Computed values

- intermetallic Fe3Co4Ni5 (Pmmm): optB86b-vdW DOS within ~0.4 eV of EF 0.916 states/eV per atom, spin polarisation of the electronic states near the Fermi level -52.47 %, largest local magnetic moment (spin contribution) 2.728 Bohr magnetons
- Ga2AlB3As6 (Amm2): rVV10 DOS within ~0.4 eV of EF 0.075 states/eV per atom
- iron thiogermanate (Fe2GeS4) (Fd-3m): GGA-PBEsol DOS within ~0.4 eV of EF 0.565 states/eV per atom
- Sr4MoFe3O12 (P4/mmm): MS2 DOS within ~0.4 eV of EF 0.235 states/eV per atom, spin polarisation of the electronic states near the Fermi level -75.07 %, largest local magnetic moment (spin contribution) 1.375 Bohr magnetons